La$_{2}$Pd$_{6}$P$_{3}$ (20$\bar{2}$1) [P$\bar{6}$2m, #189]; r²SCAN; γ$_{surf}$ 1.25 J/m^2